Computed values

Ca2Rh4Sb3As [P-4m2] by r2SCAN meta-GGA => mean Bader charge on calcium atoms 1.44 e, mean Bader charge on rhodium atoms -0.72 e, mean Bader charge on antimony atoms 0.10 e, mean Bader charge on arsenic atoms -0.28 e
orthorhombic BiCm<sub>3</sub>O<sub>7</sub> [#63] by r2SCAN meta-GGA => E<sub>hull</sub> 5 meV per atom, E<sub>coh</sub> 5.82 eV/atom, theoretical density 10.73 g/cm³, M<sub>tot</sub> 0.00 μB per formula unit, energy of formation including the spin-orbit interaction -2.711 eV/atom
trigonal TlNiRuCl<sub>6</sub> (thallium nickel ruthenium chloride) [#149] by r²SCAN+U+rVV10 => VB1–VB2 splitting in the spin channel of the VBM 0.02 eV
trigonal RbSrHoBr<sub>6</sub> (rubidium strontium holmium bromide) [#163] by r²SCAN+rVV10 => CBM effective mass 5.10 m_0
Rb2Sn3Cl8 [C2/m] by r²SCAN+rVV10 shifted to the HSE06 gap => static refractive index n(0) 1.92, clamped-ion dielectric permittivity ε(∞) 3.67, optical constant n at 589 nm 1.99, birefringence in the long-wavelength limit 0.032, birefringence Δn at 589 nm 0.041, V<sub>d</sub> 16
monoclinic Sr<sub>2</sub>PdZnN (strontium palladium zinc nitride) [#11] by r2SCAN meta-GGA => ΔE<sub>f</sub> -0.60 eV/atom
hexagonal V<sub>6</sub>BP<sub>2</sub> [#189] by r2SCAN meta-GGA => absorption cross section per particle volume (C<sub>abs</sub>/V) for a small sphere immersed in water, 400 to 700 nm 11 μm²/μm³, absorption cross section per particle volume (C<sub>abs</sub>/V) for a small sphere immersed in water, 700 to 1350 nm 3.3 μm²/μm³
Ca2Ni2O5 [Pbam] by HSE06 hybrid DFT => calculated band-gap energy 0.00 eV
Co2 In1 Sm1 [Pmma, no. 51] by r2SCAN meta-GGA => mean Sm Bader volume 19.5 Å3, mean Co Bader volume 14.4 Å3, mean In Bader volume 26.5 Å3
hexagonal YScCTe [#187] by HSE06 hybrid DFT => calculated band-gap energy 0.00 eV
rhombohedral K<sub>3</sub>Ru<sub>2</sub>O<sub>6</sub> (potassium ruthenium oxide) [#146] by HSE06 hybrid DFT => calculated band-gap energy 1.72 eV
Y2Sc4Se9 [P-3c1] by r²SCAN+rVV10 => electron occupation of the 4d subshell per yttrium atom 1.7, electron occupation of the 3d subshell per scandium atom 1.6, electron occupation of the 4p subshell per selenium atom 4.8, occupied Se 4p band centre relative to the VBM -2.11 eV
tetragonal MnAu<sub>6</sub>Al intermetallic [#139] by r2SCAN meta-GGA => Mn 3d projected DOS at the Fermi level (states/eV per Mn atom) 0.31, Au 5d projected DOS at the Fermi level (states/eV per Au atom) 0.071, Al 3p projected DOS at the Fermi level (states/eV per Al atom) 0.36
tetragonal VZn<sub>2</sub>Ga intermetallic [#123] by r2SCAN meta-GGA => nearest-neighbour V–Ga distance 2.66 angstrom, NN Zn–Zn separation 2.66 angstrom
orthorhombic Y<sub>2</sub>RuAuAl<sub>4</sub> intermetallic [#38] by r2SCAN meta-GGA => absorption cross section per particle volume (C<sub>abs</sub>/V) for a small sphere immersed in water, 400 to 700 nm 16 μm²/μm³, absorption cross section per particle volume (C<sub>abs</sub>/V) for a small sphere immersed in water, 700 to 1350 nm 5.6 μm²/μm³
tetragonal Ca<sub>2</sub>PdCu<sub>4</sub>Ge<sub>3</sub> (calcium palladium copper germanide) [#115] by r2SCAN meta-GGA => Im ε<sub>inter</sub> at ħω = 0.5 eV 85, Im ε<sub>inter</sub> at ħω = 0.75 eV 44, Im ε<sub>inter</sub> at ħω = 1 eV 30, Im ε<sub>inter</sub> at ħω = 1.25 eV 21, Im ε<sub>inter</sub> at ħω = 1.5 eV 18, Im ε<sub>inter</sub> at ħω = 2 eV 12
monoclinic TiTeSe<sub>4</sub> [#12] by r²SCAN+rVV10 => mean Ti Bader volume 9.9 Å3, mean Te Bader volume 21.1 Å3, mean Se Bader volume 30.0 Å3
tetragonal LaYAu<sub>2</sub> intermetallic [#123] by r2SCAN meta-GGA => real dielectric function ε<sub>1</sub>(633 nm) -3.3, ε<sub>2</sub> at 633 nm 14
tetragonal CaMnCuC (calcium manganese copper carbide) [#129] by r2SCAN meta-GGA => K<sub>0</sub> 89 GPa
LaRhSn [Pnma] by r2SCAN meta-GGA => principal component of the electric field gradient at the lanthanum site 10.5 ×10²¹ V/m², La quadrupolar asymmetry parameter η<sub>Q</sub> 0.09, absolute value of eQV_zz/h at the lanthanum nucleus 52.3 MHz, position of the highest-frequency peak in the lanthanum NQR spectrum 11.2 MHz, principal component of the electric field gradient at the rhodium site 16.0 ×10²¹ V/m², Rh quadrupolar asymmetry parameter η<sub>Q</sub> 0.07
monoclinic BaIn<sub>3</sub>Bi<sub>2</sub> intermetallic [#12] by r²SCAN+rVV10 => atomic volume 32.3 Å3/atom
triclinic Cu<sub>3</sub>O<sub>3</sub>F [#2] by r2SCAN meta-GGA => calculated band-gap energy 0.16 eV
cubic K<sub>3</sub>SbSe<sub>3</sub> [#198] by r²SCAN+rVV10 => mean Bader charge on potassium atoms 0.80 e, mean Bader charge on antimony atoms 0.81 e, mean Bader charge on selenium atoms -1.07 e
tetragonal BaZn<sub>2</sub>Ge<sub>2</sub> (barium zinc germanide) [#139] by r2SCAN meta-GGA => atomic volume 21.6 Å3/atom
hexagonal LuPtP (lutetium platinum phosphide) [#187] by r2SCAN meta-GGA => Im ε<sub>inter</sub> at ħω = 3 eV 8.1, Im ε<sub>inter</sub> at ħω = 5 eV 9.4
SrZnSi [P-6m2] by r2SCAN meta-GGA => principal component of the electric field gradient at the strontium site -2.43 ×10²¹ V/m², Sr quadrupolar asymmetry parameter η<sub>Q</sub> 0.00, absolute value of eQV_zz/h at the strontium nucleus 17.9 MHz, position of the highest-frequency peak in the strontium NQR spectrum 2.99 MHz, principal component of the electric field gradient at the zinc site 9.84 ×10²¹ V/m², Zn quadrupolar asymmetry parameter η<sub>Q</sub> 0.00
BiCm3Sn4O14 [R-3m] by r2SCAN meta-GGA => electron occupation of the 2p subshell per oxygen atom 5.0, occupied O 2p band centre relative to the VBM -3.01 eV
CsCu3TiSe4 [P21/m] by r²SCAN+rVV10 => mean Cs Bader volume 37.5 Å3, mean Cu Bader volume 13.8 Å3, mean Ti Bader volume 10.5 Å3, mean Se Bader volume 31.6 Å3
hexagonal Sc<sub>3</sub>Pd<sub>3</sub>Ge<sub>2</sub>Si [#189] by r2SCAN meta-GGA => Im ε<sub>inter</sub> at ħω = 0.5 eV 40, Im ε<sub>inter</sub> at ħω = 0.75 eV 21, Im ε<sub>inter</sub> at ħω = 1 eV 15, Im ε<sub>inter</sub> at ħω = 1.25 eV 15, Im ε<sub>inter</sub> at ħω = 1.5 eV 15, Im ε<sub>inter</sub> at ħω = 2 eV 16
hexagonal Ti<sub>6</sub>CoS<sub>2</sub> (titanium cobalt sulfide) [#189] by r2SCAN meta-GGA (remark: metallic, and in good metals electrons carry most of the heat) => bulk/shear modulus ratio 1.74, P-wave velocity V<sub>P</sub> 7.27 km/s, S-wave velocity V<sub>S</sub> 4.15 km/s, mean sound speed 4.61 km/s, θ<sub>D</sub> 564 K, minimum lattice thermal conductivity 1.5 W m⁻¹ K⁻¹
orthorhombic U<sub>2</sub>Mo intermetallic [#69] by r2SCAN meta-GGA => atomic volume 18.8 Å3/atom
orthorhombic WAlB<sub>4</sub> (tungsten aluminum boride) [#71] by r2SCAN meta-GGA => NN B–B separation 1.69 angstrom, nearest-neighbour Al–B distance 2.37 angstrom, nearest-neighbour W–B distance 2.38 angstrom